Calculated properties

HSE06 ΔSCF on r2SCAN+rVV10 geometries gives a C atom (in C2H5S; bonded to 2 H, C and S) of reacted EtSH (split into C2H5S (on C) and H (on C)) on unpassivated diamond (100) 2×1 with symmetric dimers (coverage 0.99 per nm²) (remark: not checked against measurements; other products may be lower) a core-level C 1s binding-energy shift (relative to C bonded to 2 H, C and S in gaseous EtSH) of -1.00 eV.
PBEsol on HSE06 geometries predicts that an O vacancy with added H (charge +3; 0.9 Å into the amorphous In3GaZn2O8 from the interface; nearest its centre are H at 0.0 Å, O at 1.0 Å and O at 1.6 Å) in a stack of all-amorphous Al₂O₃-on-In₃GaZn₂O₈ stack (remark: atoms' shifts narrowly missed their lab check; one small model of the interface; includes a wider rearrangement of the stack; atoms move off their sites; the passivant doesn't stay bonded at the defect) has an initial-state O 1s binding-energy shift caused by the defect (one atom 1.0 Å from the defect's centre) of 1.97 eV, an initial-state O 1s binding-energy shift caused by the defect (one atom 1.6 Å from the defect's centre) of 0.73 eV, an initial-state Zn 2p binding-energy shift caused by the defect (one atom 2.4 Å from the defect's centre) of 0.76 eV, an initial-state Ga 2p binding-energy shift caused by the defect (one atom 2.5 Å from the defect's centre) of 0.91 eV, an initial-state Ga 2p binding-energy shift caused by the defect (one atom 2.6 Å from the defect's centre) of 0.97 eV and an initial-state O 1s binding-energy shift caused by the defect (one atom 2.6 Å from the defect's centre) of 1.58 eV.
r2SCAN on r2SCAN+rVV10 geometries predicts that an O atom (bonded to C and Hf; O-C 1.41 Å, O-Hf 1.99 Å; one of 2 alike) of intact adsorbed Hf(OiPr)4 on amorphous Al₂O₃ with a surface OH density of 7.2 nm⁻² (coverage 0.45 per nm²) (remark: one small patch, and a learned potential made the glass; the surface is metastable, as it has a lower form) has a Bader charge of O (ground state) of -1.21 e, a Bader charge of O (with the core hole, counting its charge) of -0.71 e, an adsorbate's gain of Bader electrons with the core hole (which overstates the charge transfer) of 0.11 and a range of the initial-state O 1s shifts over the like atoms (highest less lowest) of 0.19 eV.
r2SCAN+rVV10//rev-vdW-DF2 gives dissociation of adsorbed H₂O₂ into 2 adsorbed OH on Ir(111) at a Cl precoverage of 7.8 nm⁻² (1.03 nm² cell) (remark: the same calculation in rev-vdW-DF2 missed its lab check on clean surfaces' barriers; the layer rearranges into a higher form than its reference, and a lower one may exist; the saddle has no imaginary mode on a rigid slab; the search may have missed a lower arrangement of the layer; the saddle is mainly another motion than the bond's breaking) an activation barrier from the adsorbed reactant of 0.21 eV and a reverse activation barrier from the separately adsorbed products of 2.12 eV.
HSE06 on r2SCAN+rVV10 geometries gives (Li, Ta)-codoped w-GaN with Li on 4.17% and Ta on 4.17% of cation sites (stress-free, one quasi-random Ga44Li2Ta2N48 cell, uniform polarization reversal through the layered hexagonal structure) (remark: not checked against measurements) a switching barrier of 385.7 meV per formula unit.
r2SCAN+rVV10 gives the band of the antisymmetric Hf-O stretch of O bonded to three Hf and Mo (mixed with the Hf-O stretch of O bonded to Hf and Mo; Mo-O stretch of O bonded to three Hf and Mo; one mode per cell) at the reacting site after the step O-H* + MoO2Cl2 → O-MoO2Cl* + HCl on hydroxylated (1̄11) face of monoclinic-phase HfO₂ with singly coordinated OH at 2.3 nm⁻² and bridging OH at 2.3 nm⁻² (1.3 nm² cell) (remark: the product may have lower forms) a mean length of the stretching bonds of 2.171 Å and a Cartesian force constant between the bond's two atoms (along the bond) of 3.7 eV/Å².
r²SCAN gives a Ga vacancy near the interface between Al₂O₃ and GaN(0001) (0.8 Å into the GaN from interface 1, the Ga face, (0001), of GaN against Al2O3) (remark: one site in one model; shallow levels aren't counted; the defect moves or rebonds away from this site; includes a wider rearrangement of the stack) a stable charge with the Fermi level at the VBM of GaN of 3 e and a stable charge with the Fermi level at the CBM of GaN of -3 e.
rev-vdW-DF2 gives the band of the O-H stretch of OH bonded to Si (2 modes per cell) at the reacting site before the step O-H* + O-Ru(C5H5)* → (O)2Ru* + CpH (earlier: RuCp2 binds at O-H and loses Cp as CpH) on amorphous SiO₂ surface with 4.1 OH groups per nm² (1.5 nm² cell) (remark: such values missed their lab check in r2SCAN+rVV10; one small patch, and a learned potential made the glass) a harmonic wavenumber (intensity-weighted mean) of 3710 cm-1.
r²SCAN predicts that H interstitial in 1:1:1 (In:Ga:Mg) amorphous In-Ga-Mg oxide (mean over O sites bonded to 1 In + 2 Ga) (remark: a learned potential made the glass; not checked against measurements) has an energy relative to the average O site (charge +1) of 0.11 eV.
rev-vdW-DF2//r2SCAN+rVV10 gives the reaction Co(NH3)2* + 2 Cl* → CoCl2(NH3)2(g) at the added Co atom (originally bonded to 4 Cl) on CoCl₂(101̄4) with a single CoCl₂ unit added (1.49 nm² cell) (remark: not checked against measurements; another spin state is close in energy; its electronic state is in doubt) a desorption energy of the etch product of 1.57 eV.
BEEF-vdW on rev-vdW-DF2 geometries gives an ordered monolayer of the carboxylic acid C19H38O2 (R-COOH → RCOO* + ½ H2, R = octadecyl) on unmodified ruthenium (0001) (5.29 molecules per nm², 1 per cell) (remark: this kind of calculation missed its lab check; such changes were mostly too negative) a change in work function on coating of -1.61 eV.
HSE06 ΔSCF on r2SCAN geometries predicts that a Zn atom (with a share of the trapped electrons; neighbours O at 1.95, 1.96 and 2.07 Å; nearest metal Zn at 2.45 Å; 1.98 Å from the defect) at an O vacancy holding one H (charge -1; as H on metal; the missing O was bonded to 1 Ga and 3 Zn; nearest metals Zn at 1.7 Å, Ga at 1.9 Å, Zn at 1.9 Å, Zn at 2.0 Å and Zn at 3.5 Å) in amorphous Ga-Zn oxide (Ga:Zn = 1:2) (remark: not checked against measurements; a learned potential made the glass; it may ionize in a larger cell; metals trap two of the electrons, and in HSE06 such forms are almost never as stable as charge +1; without the cell's charged background, about 0.2 eV higher per unit of positive charge) has a core-level Zn 2p binding-energy shift (relative to its element's mean in the defect-free film) of -0.54 eV.
r2SCAN-D4/SMD//B3LYP-D4 predicts that the aqueous cleavage of the Si-O bond of Si(OH)3-OSO2OH (a cluster model of SiO2 in sulfuric acid) by HO2⁻ (keeping its O-O bond) (3 further explicit waters, etchant at 1 mol/L, associative path) (remark: this method missed its lab check; the change with temperature is unreliable) has a log10 of the Eyring rate per bond in s⁻¹ (80 °C, 1 mol/L of etchant) of 6.2.
HSE06 on r2SCAN geometries gives BAs (F-43m) with Si on 1.56% of the As sites (5.7×10²⁰ cm⁻³) (periodic array of neutral dopants, at the undoped r2SCAN lattice, no spin-orbit coupling) (remark: this method missed its lab check) a calculated change in the band gap (undoped host with as many holes in jellium) of -0.012 eV, an optical effective mass (undoped host with as many holes in jellium) of 0.331 m_e and a unscreened plasma energy (undoped host with as many holes in jellium) of 1.54 eV.
LAK on r2SCAN geometries predicts that an O atom (bonded to 3 Ga; 3.82 Å from the defect) at interstitial H (charge +1; as a hydroxyl; nearest metals Ga at 2.3 Å, In at 2.4 Å, Ga at 2.5 Å, In at 2.7 Å and Ga at 2.8 Å) in amorphous ternary oxide containing indium and gallium in a mole ratio of 1 to 5 (remark: such values missed their lab check; a learned potential made the glass) has a quadrupole coupling C_Q of ¹⁷O of 5.20 MHz.
ωB97M-V without VV10//ωB97X-D3(BJ) predicts that gaseous TeH(OtBu) (name: (tert-butoxo)hydridotellurium) (remark: not checked against measurements) has a mean static electronic polarizability of 14.2 Å³.
LC-ωPBE-D3(BJ)/SMD//B3LYP-D4 predicts that Si-Si bond cleavage in Si(OH)₃-SiH(SiH₃)₂ (a cluster model of silicon) by HF in aqueous solution (3 further explicit waters, etchant at 1 mol/L, associative path) (remark: this method missed its lab check) has a Gibbs energy barrier at 25 °C (largest rise from the reactants or any minimum reached first) of 80.3 kJ/mol and a log10 of the Eyring rate per bond in s⁻¹ (25 °C, 1 mol/L of etchant) of -1.3.
r2SCAN-D4/SMD//B3LYP-D4 gives Si–O bond scission in SiF₃-OSiH₃, a molecular model of SiO₂, via acidic hydrolysis with H₃O⁺ in water (2 further explicit waters, etchant at 1 mol/L, associative path) (remark: this method missed its lab check; probably too high, as the hydronium must stay beside the bond) a Gibbs energy of the reactant complex relative to the separated reactants (25 °C) of 28.4 kJ/mol, a Gibbs energy of the first intermediate relative to the separated reactants (adduct, 25 °C) of 56.0 kJ/mol, a Gibbs energy of the second transition state relative to the separated reactants (2 H transfers, 25 °C) of 60.0 kJ/mol, a Gibbs energy of the second intermediate relative to the separated reactants (adduct, 25 °C) of 62.4 kJ/mol and a Gibbs energy of the product complex relative to the separated reactants (25 °C) of 45.8 kJ/mol.
PBEsol on r2SCAN+rVV10 geometries predicts that an unsupported 8-cation-layer Hf₀.₅Zr₀.₅O₂ (011) slab cleaved from the monoclinic P21/c phase (Hf and Zr in alternate planes, with 3 × (O replaced by 2 F) on each face per 38 Å² cell) (remark: not checked against measurements) has a magnitude of the difference between its faces' vacuum levels of 0.01 eV.
rev-vdW-DF2 gives H₂(ads) on Si-terminated t-MoSi₂(112) (Cl precoverage = 8.1 nm⁻²) (1.24 nm² cell) (remark: the surface itself rearranges; the layer rearranges into a lower form than its reference; may include a further rebuilding of the surface) a H-H bond length within the adsorbate of 0.75 Å.
ωB97M-V//ωB97X-D3(BJ) gives the exchange reaction BH(CH₃)₂(g) + SiH₄(g) → BH₂CH₃(g) + SiH₃CH₃(g) (remark: not checked against measurements) an activation enthalpy at 298 K (from separated reactants, singlet path) of 92.9 kJ/mol.
CCSD(T)//ωB97X-D3(BJ) predicts that the gas-phase dissociation Mo(C4H6)(CO)2 → Mo(CO)2 + 1,3-C4H6 (ligand: butadiene) (remark: not checked against measurements; a ground state's spin is unsure) has a bond dissociation energy at 0 K of 3.14 eV.
r²SCAN gives a Cl atom occupying an O lattice site neighboring a Cl atom occupying an O lattice site in cuprite copper(I) oxide (in its lowest form at each charge) (remark: not checked against measurements) a relaxation volume (charge 0) of -9.4 Å³, a slope of the formation energy with tensile biaxial strain in the (001) plane (charge 0, minimum over orientations) of 10 meV/%, a slope of the formation energy with tensile biaxial strain in the (001) plane (charge 0, maximum over orientations) of 31 meV/%, a slope of the formation energy with tensile strain under uniaxial stress along [110] (charge 0, minimum over orientations) of -45 meV/% and a slope of the formation energy with tensile strain under uniaxial stress along [110] (charge 0, maximum over orientations) of 58 meV/%.
r2SCAN with HSE06 band edges predicts that a Nb atom occupying a Si lattice site in tetragonal HfSiO₄ (hafnium silicate) in #141 (remark: a further charge may be stable; this method missed its lab check) has a highest stable charge of 1 e.
r²SCAN gives V_Ge near the interface of a pseudomorphic Ge film on Si(001) (8.0 Å into the Ge from interface 1, at a site bonded to 4 Ge) (remark: one site in one model; the same calculation in HSE06 missed its lab check) an effective correlation energy U (charge -1) of 0.18 eV.
r2SCAN+rVV10 on rev-vdW-DF2 geometries predicts that an ordered monolayer of the aminosilane C10H12F5NSi (O-H* + R-SiMe2(NMe2) → O-SiMe2R* + HNMe2, R = pentafluorophenyl) on 4H-SiC(0001), with one OH on each top Si atom (2.04 molecules per nm², 1 per cell) (remark: this kind of calculation missed its lab check; on the hexagonally stacked one of this polytype's two terraces; such changes were mostly too negative; the uncoated slab has two close forms, which differ in work function) has a change in work function on coating (the step in the vacuum level, with no band bending) of 0.76 eV.
rev-vdW-DF2 gives an ordered monolayer of the alcohol C8H18O (R-OH → RO* + H*, R = octyl, H* on a surface anion) on clean AlN(101̄0) surface (2.59 molecules per nm², 2 per cell) (remark: this kind of calculation missed its lab check; such tilts were far too large) a mean tilt of the tails from the surface normal of 66 degrees.
transition-state theory on RPBE with PBEsol's prefactor predicts that a single Nb adatom at an A step (with a square microfacet) of Pd(111) (remark: the same calculation in r2SCAN+rVV10 missed its lab check on barriers; the adatom is metastable, as it's lower once it enters or rearranges the surface; the program warned about an electronic state; the slab's magnetism may be an artefact) has a rate per path of hopping along the step's foot (25 °C) of 0.56 s⁻¹, a rate per path of hopping along the step's foot (100 °C) of 220 s⁻¹, a rate per path of hopping along the step's foot (250 °C) of 190000 s⁻¹ and a rate per path of hopping along the step's foot (400 °C) of 8.3e+06 s⁻¹.
RPBE//rev-vdW-DF2 predicts that the SiH₄ adsorbate on the CoSi(100) slab with mixed Co–Si termination and a pre-existing adlayer of 4.3 PF₃ units per nm² (1.17 nm² cell) (remark: the same calculation in rev-vdW-DF2 missed its lab check on clean surfaces) has an adsorption energy (negative if bound) of -0.22 eV.
ωB97M-V//ωB97X-D3(BJ) predicts that the gas-phase reaction CoCp(CO)2 + SiF(OSiH3)3 → CoF(CO)2 + Si(OSiH3)3(cyclo[CHCHCHCHCH]) (second reactant: a molecular model of a fluoride; surface modeled: silica) (remark: not checked against measurements) has a reaction enthalpy at 298 K of 206.0 kJ/mol, a Gibbs energy of reaction at 100 °C and 1 bar of 194.8 kJ/mol, a Gibbs energy of reaction at 200 °C and 1 bar of 191.7 kJ/mol, a Gibbs energy of reaction at 300 °C and 1 bar of 188.6 kJ/mol and a Gibbs energy of reaction at 400 °C and 1 bar of 185.5 kJ/mol.
r²SCAN predicts that an O atom (bonded to 3 Ga; 3.91 Å from the defect) at interstitial H (charge -1; as a hydroxyl; nearest metals Ga at 2.3 Å, Ga at 2.5 Å, In at 2.5 Å, Ga at 2.9 Å and In at 3.0 Å) in amorphous ternary oxide containing indium and gallium in a mole ratio of 1 to 2 (remark: such values missed their lab check; a learned potential made the glass; metals trap two of the electrons, and in HSE06 such forms are almost never as stable as charge +1; includes a lasting rearrangement of the glass) has a quadrupole coupling C_Q of ¹⁷O of 5.84 MHz and a field-gradient asymmetry η of 0.18.
PBEsol with a finer k-mesh on r2SCAN+rVV10 geometries gives a shorted capacitor of tetragonal (P4mm) PbTiO3 (001) between Ru-ended RuAl(001) electrodes (16 cation planes thick, ending in TiO2 below and PbO above, CsCl-type RuAl strained to fit the film, abrupt single-domain model, at the top electrode) (remark: the same calculation in r2SCAN+rVV10 missed its lab check; the electrode is strained by up to 8.0%; carriers spilled into the film in r2SCAN+rVV10, so barriers and fields reflect a pinned band edge, not the interface; includes any change in the interface's bonding) a change in the electron barrier on polarization switching (pointing away from the electrode minus toward it) of -0.10 eV.